Simulation summary

[r²SCAN+rVV10] hydroxylated α-cristobalite SiO₂(101) (single silanols, 4.9 OH/nm²), band of the bend of OH bonded to Si (mixed with the Si-O stretch of OH bonded to Si; 6 modes per cell) at the reacting site after the step O-H* + MoOCl4 → O-MoOCl3* + HCl, cell area 1.6 nm² (remark: not checked against measurements; the product may have lower forms): infrared intensity (per cell, field normal to the surface) = 170 km/mol
[DD-r²SCAN] zinc-blende SiGe (F-43m), interstitial Mn, an ordered alloy, net spin 4 μB at charge +1 and 3 μB at charge 0 (remark: the spin is unsure): transition level above valence band (+1/0) = 0.81 eV, transition level below conduction band (+1/0) = 0.29 eV
[CCSD(T) with measured sublimation enthalpies and rev-vdW-DF2's formation energy of the solid] the reaction AlH3(N(CH3)3)(g) + RuO4(g) → RuAl(s) + 1/6 N(CH3)3(g) + 5/6 CH3NCH2(g) + 5/6 CO(g) + 19/6 H2O(g): reaction enthalpy at 298 K = -7.07 eV
[r²SCAN] Cl at the coincidence-site-lattice interface Rh(111)/bcc Ta(110), areal solute density 1/0.75 nm⁻², commensurate 6:5 surface cells, θ = 19.5°, ε(Ta) = -0.4%, -2.4% (remark: not checked against measurements; an idealized interface, with no sites tried inside the Ta; the host has moments that may be an artifact; the conductor would break within itself first): free-surface segregation energy from a substitutional site in bulk Rh (negative if bound) (solute on the Rh fracture surface) = -4.97 eV
[r²SCAN] monoclinic indium gallium zinc oxide (InGaZnO₄) (#10), aluminum-for-gallium substitution, Ga and Zn ordered in rows, charge 0, Cs symmetry, atom: the defect's Al, with 5 O as neighbours: on-site force constant (stiffest axis, with all other atoms held) = 25.5 eV/Å², on-site force constant (middle axis, with all other atoms held) = 24.4 eV/Å², on-site force constant (softest axis, with all other atoms held) = 12.3 eV/Å²
[optB88-vdW//r²SCAN+rVV10] 2×1-reconstructed Si(100) with both atoms of each dimer terminated by one H apiece, reaction Si-H* + Ru(EtCp)(dmpd) → Si-Ru(dmpd)* + EtCpH (with further changes of bonds; Ru(EtCp)(dmpd) = (2,4-dimethylpentadienyl)(ethylcyclopentadienyl)ruthenium), 1.18 nm² supercell (remark: r2SCAN+rVV10 missed its lab check on barriers; a lower path may exist; the saddle covers only part of the step): transition-state energy (relative to the separated reactants) = 0.70 eV
[HISS] monoclinic hafnium(IV) oxide, technetium-for-hafnium substitution, spin magnetic moments of 3 and 2 μB in charge states 0 and -1, respectively (remark: such values missed their lab check): relaxation energy (charge 0, from the geometry of charge -1) = 0.94 eV, Huang Rhys factor (charge 0, from the geometry of charge -1) = 16, effective phonon energy (charge 0, along the 0/-1 configuration coordinate) = 52 meV, relaxation energy (charge -1, from the geometry of charge 0) = 0.94 eV, Huang Rhys factor (charge -1, from the geometry of charge 0) = 16, effective phonon energy (charge -1, along the 0/-1 configuration coordinate) = 51 meV
[DFT-LDA] tetragonal (P42/nmc) Hf0.5Zr0.5O2 with Si on 6.25% of the cation sites, clamped to the polar phase's (001) plane at -2% biaxial strain, in its own lowest orientation, one quasi-random Hf15Zr15Si2O64 cell (remark: the same calculation in r2SCAN+rVV10 missed its lab check; the tetragonal cell is distorted, and is tetragonal only on average): mean static permittivity (at fixed strain) = 26.0, static permittivity normal to the film (at fixed strain, with its fourfold axis along the film's normal) = 20.2, lowest principal static permittivity (at fixed strain) = 19.6, middle principal static permittivity (at fixed strain) = 26.7, highest principal static permittivity (at fixed strain) = 31.6
[optB88-vdW//rev-vdW-DF2] MoOCl adsorbed on tetragonal MoSi₂(110) with mixed Mo/Si termination (remark: the same calculation in rev-vdW-DF2 missed its lab check on binding energies): harmonic free energy of adsorption at 10 Pa (200 °C) = -3.88 eV, harmonic free energy of adsorption at 10 Pa (300 °C) = -3.59 eV, harmonic free energy of adsorption at 10 Pa (400 °C) = -3.29 eV
[r²SCAN+rVV10] single Ru adatom on the W(110) surface alloy with 25 at.% Cu in the outermost layer (remark: the added element's arrangement is assumed): distance to the nearest W atom (at the easiest hop's saddle) = 2.26 Å, height above the clean surface's outermost atom (at the easiest hop's saddle) = 1.70 Å, Bader charge (at the easiest hop's saddle) = -0.44 e, magnitude of its Hirshfeld spin moment (at the easiest hop's saddle) = 0.57 μB
[HSE] bixbyite diindium trioxide, indium-site vacancy adjacent to the hydrogen interstitial, charge -1, spin 1/2, on the In site with 6 O at a mean 2.19 Å, about C1 symmetry, nucleus: O with 4 In at 2.17 to 2.26 Å, 2.67 Å from the atom with the most spin (remark: this charge is never the stable one): net p spin on the atom (in its PAW sphere) = 0.057 electrons
[GGA-PBEsol] ZrO₂:Er (Pca2₁, 6.25% cation-site substitution, 1.56% of O sites vacant for charge balance), (001) thin film under 0% biaxial strain, one quasirandom Zr₃₀Er₂O₆₃ supercell (remark: not checked against measurements): lattice constant a = 5.265 Å, lattice constant b = 5.064 Å, lattice constant c = 5.098 Å
[ωB97M-V//PBE0-D3(BJ)] gas-phase reaction W(OMe)6 → W(OMe)5 + OMe (remark: not checked against measurements): bond dissociation enthalpy at 298 K = 305.4 kJ/mol, Gibbs energy of reaction at 298 K and 1 bar = 245 kJ/mol, Gibbs energy of reaction at 500 K and 1 bar = 205 kJ/mol, Gibbs energy of reaction at 700 K and 1 bar = 165 kJ/mol
[PBE0-D3(BJ)//ωB97X-D3(BJ)] free-electron attachment to vapor-phase CuCl(C₂H₄) releasing one chlorine atom and leaving Cu(C₂H₄)⁻ as a loosely bound adduct of its fragments (remark: not checked against measurements): thermochemical threshold energy at 0 K = 4.11 eV
[RPBE on r²SCAN geometries] tetragonal titanium trialuminide (TiAl₃) (#139), lithium diffusion via vacancies, at an Al lattice site with a paired Al vacancy, rich limits bounded by the pure elements or by spontaneously forming vacancies, no competing compounds included (remark: the same calculation in r2SCAN missed its lab check; an upper bound; diffusion in real samples may be far faster): activation energy of diffusion with equilibrium vacancies (Ti-rich) = 2.63 eV, activation energy of diffusion with equilibrium vacancies (Al-rich) = 3.14 eV
[PBEsol on rescaled r²SCAN geometries] Ir (Fm-3m), interstitial I, under 1 bar of I2, if no compound forms (remark: not checked against measurements; the small cell strains the interstitial, raising its energy): log10 of the solubility in I atoms per host atom (100 °C) = -176.7, log10 of the solubility in I atoms per host atom (400 °C) = -100.4, log10 of the solubility in I atoms per host atom (800 °C) = -65.1
[r²SCAN-D4//ωB97X-D3(BJ)] gas-phase dissociation BH(OtBu) → BH + OtBu (remark: not checked against measurements): bond dissociation energy at 0 K = 5.48 eV
[r²SCAN+rVV10] amorphous Si₃N₄ with surface densities of 4.3 NH₂ and 4.3 NH per nm², reaction MeSO3H → O3SMe* + H* (by O-H scission, opening one of the surface's Si-N bonds; MeSO3H = methanesulfonic acid), 1.16 nm² supercell (remark: its edge-sharing tetrahedra may be unusually reactive; one patch of a glass that a learned potential made; the slab has a lower form): length of the new H-N bond in the product = 1.01 Å, length of the new O-Si bond in the product = 1.73 Å
[r²SCAN] cubic molybdenum (Mo) (#229), Al_Mo + N_i defect complex, 108-site supercell, pair separation 2.37 Å, 2 common host neighbors, N coordinated by 5 Mo (remark: not checked against measurements; the interaction reaches far, so further shells and periodic images may matter): binding energy (positive if they attract) = -0.113 eV
[scalar-relativistic r²SCAN] isolated neutral Mn–Lu diatomic system, lowest-energy state found, separate α and β spatial orbitals: expectation value of S² (2.2 Å apart) = 6.66
[r²SCAN+rVV10//rev-vdW-DF2] adsorbed AlH₂(CH₂CHCH₂) on Al/Ni-terminated NiAl(110) (remark: the same calculation in rev-vdW-DF2 missed its lab check on binding energies): harmonic free energy of adsorption at 10 Pa (200 °C) = -1.09 eV, harmonic free energy of adsorption at 10 Pa (300 °C) = -0.82 eV, harmonic free energy of adsorption at 10 Pa (400 °C) = -0.55 eV
[HSE06 on r²SCAN geometries] amorphous Ga2O3, O atom (bonded to 3 Ga; 2.69 Å from the defect) at interstitial H (charge -1; as H on metal; nearest metals Ga at 1.5 Å, Ga at 2.9 Å, Ga at 2.9 Å, Ga at 3.0 Å and Ga at 3.3 Å) (remark: such values missed their lab check; a learned potential made the glass; usually not the lowest form at this charge): quadrupole coupling C_Q of ¹⁷O = 6.46 MHz
[r²SCAN+rVV10] OH-containing amorphous SiO₂ (OH/Si molar ratio 1/6, cell composition Si₃₆O₇₅H₆), reaction Si-O + NH3 → Si-NH2 + H-O of one molecule with one Si-O bond, in the transition-state structure for one 1.63 Å bond of the attacked SiO4 unit, selected for a low-energy TS, the leaving O bridging 2 Si at an angle of 138° (remark: the glass is a bond-switching model): distance from the attacked Si to the leaving O = 2.47 Å, distance from the attacked Si to the molecule's N = 1.81 Å, distance from the molecule's N to the transferred H = 1.13 Å, distance from the leaving O to the transferred H = 1.40 Å
[r²SCAN+rVV10] anatase TiO2 with 1 Zr for Ti in 8 formula units, (001) film at -2% biaxial strain, space group P1 (remark: not checked against measurements): strain energy relative to the stress-free cell = 25.6 meV per formula unit, mean in-plane stress (positive if tensile) = -5.7 GPa